DFT results

With hybrid DFT (HSE06), we obtain for Si on C's site near the interface of nitrided SiO2 on the polar faces of 4H-SiC (3.1 Å into the 4H-SiC from interface 2, the C face, (000-1), of 4H-SiC against nitrided SiO2, at a site bonded to 4 Si) (remark: one site in one model; a metastable level; this method missed its lab check; includes rebonding) a Franck–Condon level for -1 → 0 above the valence band top of 4H-SiC of 1.32 eV, an energy gained by relaxing the defect in charge state 0 from the geometry of charge state -1 of 1.70 eV and a ΔQ between the relaxed geometries of charge states 0 and -1 of 9.7 amu^½ Å.